Crystal  Space group  Method  cV(298 K) [J g⁻¹ K⁻¹]
calcite-type InBO3  R-3c  r2SCAN  0.455
Sn2Ni2NbSc  R3m  r2SCAN  0.283
melilite-type Be2Nd2SiO7  -  r2SCAN  0.446
SmKF4  Pnma  r2SCAN  0.501
TbCsSiS4  P2_12_12_1  r2SCAN+rVV10  0.344
GaBaSb  P3m1  r2SCAN+rVV10  0.222
Ga2GeO4F2  Pnma  r2SCAN  0.528
CuAuAl2O4  P-6m2  r2SCAN  0.379
Be2ZnTe3  Cc  r2SCAN  0.282
PdCuP2O7  C2/c  r2SCAN  0.519
Ca3P3N7  P2/c  r2SCAN  0.672
anticotunnite Li2O  -  r2SCAN  1.77
Nb2CaO4  Pbcm  r2SCAN  0.450
TiHfO4  P2/c  r2SCAN  0.379
Li4NCl  R-3m  r2SCAN  1.51
SrYScTe4  P2/m  r2SCAN+rVV10  0.232